First-principles data

Calculations on N at a subsurface interstitial site of Al-terminated θ-CuAl$_2$(001) (7 N adatoms per cell (9.6 nm⁻²), the most weakly bound one moved to its preferred site between 2.15 and 4.3 Å deep while the rest remain adsorbed) with rev-vdW-DF2 (remark: this method missed its lab check on pure metals; the layer reconstructs the surface, and other reconstructions may be lower; a whole plane shifted sideways, so it may depend on the slab's size; metastable, as a structure with another adatom moved lies lower; reference state: metastable, as a structure with another adatom moved lies lower) yield a ΔE relative to on-surface N of -0.35 eV. Calculations on the reaction CoH(PF3)3* → CoH(PF3)2* + PF3* on Co/Si-terminated CoSi(100) with harmonic transition-state theory on r²SCAN+rVV10//rev-vdW-DF2 (remark: the same calculation in rev-vdW-DF2 missed its lab check on barriers; the slab's lower magnetic state isn't used) yield a log10 of the site-normalized backward rate constant in s⁻¹ at unit coverages, 300 °C of -3.7. Calculations on the reaction Mo(MeCp)(CO)2(NO) → O* + C8H7MoNO2* (Mo(MeCp)(CO)2(NO) = dicarbonyl(methylcyclopentadienyl)(nitrosyl)molybdenum) at a full inhibitor layer of butanethiol (bound by BuSH → C4H9S* + ½ H2; 5.9 per nm²) on clean Mo(110) (supercell area of 1.54 nm²) with optB88-vdW//r²SCAN+rVV10 (remark: not checked against measurements; the top may be a constrained point on the way into the layer) yield a transition-state level, with the zero of energy at the separated reactants of 3.53 eV and a ΔE$_{TS}$, inhibited minus uninhibited surface, each at its best site of 9.51 eV. With r²SCAN+rVV10, we obtain for an F atom (bonded to Si; accepting an H bond from O; one of 2 alike) of intact adsorbed SiF2 on hydroxylated α-Al$_2$O$_3$(0001) surface with 15.3 bridging OH groups per nm² (adsorption density 0.73 nm⁻²) a d_F-Si of 1.65 angstrom, a hydrogen-bond distance to the H of the donor O–H group of 2.17 angstrom and a height h above the top non-H atom of the adsorbate-free slab of 2.3 angstrom. Calculations on the reaction Ir(hfac)(CO)2* → Ir(CF3C(O)CC(CF3)O)(CO)2* + H* on Ir(211) (hfac: hexafluoroacetylacetonate) with harmonic transition-state theory on optB88-vdW//rev-vdW-DF2 (remark: the same calculation in rev-vdW-DF2 missed its lab check on barriers) yield a base-10 logarithm of the forward reaction rate constant in s⁻¹ at 200 °C of -2.6, a base-10 logarithm of the forward reaction rate constant in s⁻¹ at 300 °C of 0.2, a base-10 logarithm of the forward reaction rate constant in s⁻¹ at 400 °C of 2.2, a log10 of the site-normalized backward rate constant in s⁻¹ at unit coverages, 300 °C of -0.9 and a log₁₀ of the surface reaction probability per collision from the gas phase at 300 °C of 0.0. With scalar-relativistic ωB97M-V, we obtain for the He + I system (two neutral atoms in free space) (lowest-energy state found, zero impact parameter, as a function of c.m. collision energy) (remark: not checked against measurements) a r$_{min}$(E = 1 eV) of 1.972 angstrom, a r$_{min}$(E = 3 eV) of 1.637 angstrom, a r$_{min}$(E = 10 eV) of 1.269 angstrom, a r$_{min}$(E = 30 eV) of 0.971 angstrom, a r$_{min}$(E = 100 eV) of 0.700 angstrom and a r$_{min}$(E = 300 eV) of 0.4751 angstrom. Calculations on a regular In-O bond near the interface of amorphous Al2O3 on bixbyite In2O3(001) (0.6 Å into the bixbyite In2O3 from interface 2, total charge 0, reaction: In-O + H2O → In-OH + H-O) with r²SCAN+rVV10 (remark: one path at one site in one model; the reactants have a lower arrangement; not checked against measurements) yield an energy of the initial state with respect to the neutral site plus free H$_2$O of 0.20 eV. With optB88-vdW//rev-vdW-DF2, we obtain for the reaction SiClF* → SiF* + Cl* on Ni/Si-terminated NiSi(010) (axes b < a < c) (remark: not checked against measurements) a ΔE of reaction with adsorbates at infinite separation of -0.27 eV. With r²SCAN on HSE06 geometries, we obtain for the Cu interstitial adjacent to a C atom occupying a Si lattice site ($\mathrm{Cu_{i}}$–$\mathrm{C_{Si}}$) in alpha-quartz SiO$_2$ in P3$_2$21 (charge +2, spin 1/2, about C1 symmetry, nucleus: O with 2 Si at 1.67 to 1.68 Å and 1 Cu at 1.94 Å, 1.94 Å from the atom with the most spin) (remark: in a test radical the isotropic part was over 25% off the all-electron value) a ¹⁷O isotropic hyperfine coupling constant of -16.1 MHz and a uniaxial hyperfine constant b of the oxygen-17 nucleus (A∥ = a + 2b) of -5.34 MHz. With rev-vdW-DF2//r²SCAN+rVV10, we obtain for the reaction [C5H7O2]* + HfCl4 → Cl* + [C5H7O2]HfCl3* at a full inhibitor layer of acetylacetone (enol) (bound by Hacac → C5H7O2* + ½ H2; 2.7 per nm²), less one molecule per cell, on clean Co(0001) (supercell area of 1.47 nm²) (remark: not checked against measurements; a higher saddle may lie on the way; from a constrained structure, not a true saddle) a transition-state level, with the zero of energy at the separated reactants of -1.93 eV and a transition-state energy relative to the adsorbed state of 0.03 eV. With HSE06 on r²SCAN geometries, we obtain for an O atom (bonded to 1 In, 1 Ga and 1 Zn; 2.41 Å from the defect) at an O vacancy (charge +2; the missing O was bonded to 1 In, 1 Ga and 1 Zn; nearest metals In at 2.6 Å, Zn at 2.7 Å, Zn at 2.8 Å, Ga at 2.9 Å and In at 3.1 Å) in amorphous InGaZnO$_4$ generated with a cooling rate of 270 K/ps (remark: such values missed their lab check; a learned potential made the glass; includes a lasting rearrangement of the glass) a NQCC C_Q for ¹⁷O of 5.39 MHz. Calculations on gaseous Nb(SH) (name: (sulfanyl)niobium) with PBE0-D3(BJ)//ωB97X-D3(BJ) (remark: the triplet is spin-contaminated, so the true gap may differ much) yield a spin-state splitting E$_{triplet}$ − E$_{quintet}$ (no ZPE) of 0.65 eV. With RPBE on rescaled rev-vdW-DF2 geometries, we obtain for subsurface interstitial B under the Ru/Si-terminated CsCl-type RuSi(110) surface (1.4 × 10¹⁴ B atoms/cm², most stable position in the 2.15–4.3 Å depth range) (remark: the same calculation in rev-vdW-DF2 missed its lab check on pure metals) a formation energy of absorbed B from gas-phase BH$_3$ with 3/2 H$_2$(g) as by-product (negative means exothermic) of 0.88 eV and a ΔE relative to on-surface B of 0.74 eV. Calculations on a surface Ni atom (bonded to 6 Al and 3 Ni, and to C of the adsorbate; 0.2 Å below the adsorbate-free surface's top heavy atom) beside intact adsorbed CO2 on clean NiAl(110) surface (adsorption density 1.08 nm⁻²) with RPBE ΔSCF on r²SCAN+rVV10 geometries (remark: its lab check passed, but had no case like this; at best metastable, as a reacted form is lower) yield a Ni 2p3/2 core-electron binding energy (CEBE) from E$_F$ on a scale anchored to one measured line of 853.07 eV and a Ni 2p3/2 CLS relative to the substrate component of 0.20 eV. With HISS, we obtain for an In dangling bond (backed by two As and one O) near the interface of HfO2 on In-terminated InAs(001) (0.3 Å into the InAs from interface 1, the upper cation-terminated (001) face of InAs against HfO2, total charge 0, reaction: In• + H2O → In-OH + H) (remark: one path at one site in one model; the released atom ends up bonded, not free; an end point may not be fully relaxed; not checked against measurements) an initial-state energy relative to the isolated neutral dangling bond and gas-phase H$_2$O of -0.34 eV. With ωB97M-V//ωB97X-D3(BJ), we obtain for the gas-phase dissociation AlCl2(OSiMe3)⁺ → AlCl(OSiMe3) + Cl⁺ (remark: not checked against measurements) an energy of dissociation at 0 K of 8.75 eV. Calculations on a freestanding (110) thin film (t = 0.67 nm) of cubic W in Im$\bar{3}$m (slab of 3 atomic layers, ordered H adlayer (7 atoms/nm²) on the top surface) with PBEsol on rescaled r²SCAN geometries (remark: this method missed its lab check on elements' work functions) yield an average work function of the top and bottom surfaces of 4.84 eV. With PBE0-D3(BJ)//ωB97X-D3(BJ), we obtain for the product complex of the gas-phase abstraction HfF4 + H → HfF3 + HF (doublet) (remark: not checked against measurements; strong spin-orbit coupling is left out) a H$_{rel}$ (298 K, separated reactants as zero) of 64.7 kJ mol⁻¹. Calculations on an O atom (bonded to 1 In, 1 Ga and 2 Zn; 3.85 Å from the defect) at interstitial H (charge +1; as a hydroxyl; nearest metals Zn at 2.5 Å, Zn at 2.5 Å, Zn at 2.5 Å, Ga at 3.2 Å and Ga at 3.2 Å) in a-InGaZnO (In:Ga:Zn = 1:2:1) with HSE06 on r²SCAN geometries (remark: such values missed their lab check; a learned potential made the glass) yield a NQCC C_Q for ¹⁷O of 2.77 MHz. Calculations on the gas-phase reaction Hf(OMe)3(OSiMe3) → Hf(OMe)3 + OSiMe3 with CCSD(T)//PBE0-D3(BJ) (remark: not checked against measurements) yield a bond dissociation energy at 298 K (as an enthalpy) of 580.3 kJ mol⁻¹. With GGA-PBEsol, we obtain for wurtzite GaN co-doped with Mg (6.25% of cation sites) and W (2.08% of cation sites) (no applied stress, one SQS realization with cell contents Ga$_{44}$Mg$_3$WN$_{48}$, uniformly poled (one domain)) (remark: not checked against measurements) a stress-form piezoelectric constant (e33) of 0.83 C m⁻², a stress-form piezoelectric constant (e31) of -0.44 C m⁻², a stress-form piezoelectric constant (e15) of -0.28 C m⁻² and an effective thin-film piezoelectric coefficient e$_{31}$,f of -0.66 C m⁻². With ωB97M-V/C-PCM//B3LYP-D4, we obtain for the aqueous cleavage of the Si-O bond of SiF3-OB(OH)3⁻ (a cluster model of borosilicate glass) by HF with H3O⁺ (3 extra explicit H2O, [preassociated etchant] = 1 M, associative mechanism) (remark: this method missed its lab check) an activation free energy at 25 °C (largest rise from the reactants or any earlier minimum) of 28.1 kJ mol⁻¹ and a common logarithm of the transition-state theory (TST) rate per bond per second with 1 molar pre-associated etchant at 25 °C of 7.9. Calculations on gaseous TiMe (name: methyltitanium) with binary-encounter-Bethe (BEB) theory on Hartree-Fock orbitals with an ωB97M-V threshold (remark: not checked against measurements; Hartree-Fock's electronic state may differ from DFT's) yield a maximum total ionisation cross section by electron impact of 8.10 Å² and an electron impact energy at maximum σ$_{ion}$ of 59 eV. With r²SCAN+rVV10, we obtain for an MFM capacitor at V = 0 (film: Pca21 HfO$_2$ (001), both electrodes: V (110)) (8 cation planes thick, bcc V strained to fit the film, abrupt single-domain model, polarization counted from cubic fluorite, planes counted from the interface that the polarization points away from) (remark: not checked against measurements) a LDOS at E$_F$ (cation plane 1) of 0.14 per eV per cation, a LDOS at E$_F$ (cation plane 2) of 0.0088 per eV per cation, a LDOS at E$_F$ (cation plane 3) of 0.00059 per eV per cation, a LDOS at E$_F$ (cation plane 4) of 6.7e-05 per eV per cation, a LDOS at E$_F$ (cation plane 5) of 0.00021 per eV per cation and a LDOS at E$_F$ (cation plane 6) of 0.0023 per eV per cation.